{"compound": "Sr2Hf7O16", "space_group": "R-3", "method": "r2SCAN", "highest polar longitudinal frequency [cm-1]": 729}
{"compound": "Rb2S3", "space_group": "No. 36", "method": "r2SCAN and r2SCAN+rVV10", "highest polar longitudinal frequency [cm-1]": 466}
{"compound": "HgTeO3", "space_group": "No. 2", "method": "r2SCAN", "highest polar longitudinal frequency [cm-1]": 737}
{"compound": "Ca3LaP3", "space_group": "No. 198", "method": "r2SCAN", "highest polar longitudinal frequency [cm-1]": 328}
{"compound": "Cu2Mn(AsO4)2", "space_group": "No. 2", "method": "r2SCAN+U and HSE06", "highest polar longitudinal frequency [cm-1]": 912}
{"compound": "CaCuScTeSe2", "space_group": "No. 63", "method": "r2SCAN", "highest polar longitudinal frequency [cm-1]": 271}
{"compound": "wolframite-type NiMoO4", "method": "PBEsol+U", "highest polar longitudinal frequency [cm-1]": 873}
{"compound": "pyrochlore Y2Ti2O7", "method": "r2SCAN", "highest polar longitudinal frequency [cm-1]": 732}
{"compound": "Bi3O2Se3", "space_group": "No. 139", "method": "r2SCAN and r2SCAN+rVV10", "remark": "has imaginary modes", "highest polar longitudinal frequency [cm-1]": 480}
{"compound": "Sr6TiO8", "space_group": "No. 225", "method": "r2SCAN", "highest polar longitudinal frequency [cm-1]": 540}
{"compound": "Ba2ZnMoO6", "space_group": "Fm-3m", "method": "r2SCAN", "highest polar longitudinal frequency [cm-1]": 699}
{"compound": "MgMn5Se6", "space_group": "C2/m", "method": "r2SCAN and PBEsol+U", "highest polar longitudinal frequency [cm-1]": 258}
{"compound": "NbO2F", "space_group": "No. 46", "method": "r2SCAN", "highest polar longitudinal frequency [cm-1]": 1035}
{"compound": "MgCoP4O12", "space_group": "No. 15", "method": "r2SCAN+U and HSE06", "highest polar longitudinal frequency [cm-1]": 1376}
{"compound": "Dy3BeCrS7", "space_group": "No. 173", "method": "r2SCAN and HSE06", "highest polar longitudinal frequency [cm-1]": 555}
{"compound": "MnFeF5", "space_group": "C2/c", "method": "r2SCAN+U and HSE06", "highest polar longitudinal frequency [cm-1]": 674}
{"compound": "Nd2Mo2O7", "space_group": "I41/a", "method": "r2SCAN+U and HSE06", "highest polar longitudinal frequency [cm-1]": 655}
{"compound": "Sr2RuH6", "space_group": "No. 225", "method": "r2SCAN", "highest polar longitudinal frequency [cm-1]": 1561}
{"compound": "Hg3BeTe4", "space_group": "No. 215", "method": "r2SCAN and r2SCAN+rVV10", "highest polar longitudinal frequency [cm-1]": 404}
{"compound": "Ba2Fe3O8", "space_group": "No. 2", "method": "r2SCAN+U and HSE06", "highest polar longitudinal frequency [cm-1]": 723}
{"compound": "Sr4PtZr3O12", "space_group": "No. 2", "method": "r2SCAN", "highest polar longitudinal frequency [cm-1]": 729}
{"compound": "BaUO4", "space_group": "No. 57", "method": "r2SCAN", "highest polar longitudinal frequency [cm-1]": 812}
{"compound": "Ba2HgS5", "space_group": "No. 62", "method": "r2SCAN and r2SCAN+rVV10", "highest polar longitudinal frequency [cm-1]": 465}
{"compound": "olivine-type Mn2SnSe4", "method": "r2SCAN+rVV10 and PBEsol+U", "highest polar longitudinal frequency [cm-1]": 269}
{"compound": "Zn(N3)2", "space_group": "No. 5", "method": "r2SCAN", "highest polar longitudinal frequency [cm-1]": 2291}
{"compound": "CaLaAgTe3", "space_group": "No. 11", "method": "r2SCAN and r2SCAN+rVV10", "highest polar longitudinal frequency [cm-1]": 214}
{"compound": "CaZn2Ti2O7", "space_group": "Imm2", "method": "r2SCAN", "highest polar longitudinal frequency [cm-1]": 833}
{"compound": "W3Se2S4", "space_group": "No. 187", "method": "r2SCAN and r2SCAN+rVV10", "highest polar longitudinal frequency [cm-1]": 433}
{"compound": "CeOCl", "space_group": "No. 129", "method": "r2SCAN+U and HSE06", "highest polar longitudinal frequency [cm-1]": 541}
{"compound": "SrTaF7", "space_group": "No. 11", "method": "r2SCAN", "highest polar longitudinal frequency [cm-1]": 664}
{"compound": "NaMnAs", "space_group": "No. 129", "method": "r2SCAN and HSE06", "highest polar longitudinal frequency [cm-1]": 251}
{"compound": "SrP2O6", "space_group": "No. 14", "method": "r2SCAN", "highest polar longitudinal frequency [cm-1]": 1355}